GGA-PBEsol run on Mg2 Pd1 [I4/mcm], (100) facet, 6.3 Å film finished: surface formation energy = 1.3 J/m²
WC run on InCdBr3 [Pnma], (010) surface, 8.1 Å film (remark: doubtful: it includes the strain energy of another functional's geometry) finished: surface formation energy = 0.2 J/m²
HSE run on calcium zirconium trioxide [Cmcm], (010) facet, 10.3 Å film finished: surface formation energy = 1.6 J/m²
LDA run on As4 Cu1 Ge3 [Pmn21], (010) facet, 13.3 Å film finished: surface formation energy = 0.7 J/m²
PET-MAD-S 1.6 (machine-learned potential) run on Pt5 Rh1 [P4/mmm], (110) facet, 3.9 Å film finished: surface formation energy = 2.2 J/m²
PET-OMat-S (machine-learned potential) run on Ge2 Ni2 Sr1 [I4/mmm], (101) facet, 3.8 Å film finished: surface formation energy = 0.9 J/m²
PBEsol+D3(BJ) run on In4P3As [R3m], (11-20) surface, 6.3 Å film (remark: doubtful: it includes the strain energy of another functional's geometry) finished: surface formation energy = 0.9 J/m²
GGA-PBEsol run on Co2 Ir1 Sc4 [R-3m], (0001) facet, 14.2 Å film finished: surface formation energy = 1.1 J/m²
HSE03 run on Ag3 Au1 La3 [Imm2], (100) facet, 9.3 Å film (remark: doubtful: it includes the strain energy of another functional's geometry) finished: surface formation energy = 0.8 J/m²
PET-MAD-S 1.6 (machine-learned potential) run on S3 Sn1 Zr1 [Pnma], (010) facet, 3.7 Å film finished: surface formation energy = 0.4 J/m²
TM run on Ir1 Nb1 [Pmma], (100) facet, 13.7 Å film (remark: doubtful: it includes the strain energy of another functional's geometry) finished: surface formation energy = 2.7 J/m²
GGA-PBEsol run on Cd3HgS4 [Pmn21], (110) surface, 10.8 Å film finished: surface formation energy = 0.3 J/m²
WC run on Ag1 Al4 Co2 [R3m], (11-20) facet, 5.6 Å film (remark: doubtful: it includes the strain energy of another functional's geometry) finished: surface formation energy = 1.6 J/m²
GGA-PBEsol run on Cu2 Ge1 Se1 Te2 [Imm2], (100) facet, 6.4 Å film finished: surface formation energy = 0.4 J/m²
MACE-MPA-0 (machine-learned potential) run on Co1 Mo2 Ti3 [P4/mmm], (101) facet, 11.6 Å film finished: surface formation energy = 2.4 J/m²
HISS run on Rh3In [I4/mmm], (100) surface, 3.9 Å film (remark: doubtful: it includes the strain energy of another functional's geometry) finished: surface formation energy = 2.0 J/m²
r²SCAN run on tellurium [P212121], (010) facet, 12.7 Å film finished: surface formation energy = 0.2 J/m²
PET-OMat-S (machine-learned potential) run on L21 MnPd2Sn, (110) facet, 6.7 Å film finished: surface formation energy = 1.0 J/m²
AM05 run on In3 La3 Pt2 [P-62m], (10-10) facet, 13.5 Å film (remark: doubtful: it includes the strain energy of another functional's geometry) finished: surface formation energy = 1.3 J/m²
HSE run on Cu1 Ga1 N2 Ti4 [P-6m2], (11-20) facet, 4.4 Å film (remark: doubtful: it includes the strain energy of another functional's geometry) finished: surface formation energy = 2.2 J/m²
rMS-RPBEl run on Pd1 Pt2 Ti2 [P4/mbm], (100) facet, 14.6 Å film (remark: doubtful: it includes the strain energy of another functional's geometry) finished: surface formation energy = 2.0 J/m²
MS1 run on Au1 P1 Sr1 [P-6m2], (11-20) facet, 8.5 Å film (remark: doubtful: it includes the strain energy of another functional's geometry) finished: surface formation energy = 0.8 J/m²
vdW-DF2 run on Ag1 Cu2 Ga1 Sc4 [R-3m], (10-10) facet, 6.7 Å film (remark: doubtful: it includes the strain energy of another functional's geometry) finished: surface formation energy = 1.3 J/m²
r²SCAN run on NiGe [P6/mmm], (10-10) surface, 5.7 Å film finished: surface formation energy = 1.5 J/m²